DFT results

We ran r2SCAN on LaTe (Fm-3m, no. 225) (on the lattice of InTe) and found that its electronic density of states near the Fermi level (within about 0.2 eV) is 0.583 states/eV per atom and its average Fermi velocity is 7.531 10⁵ m/s.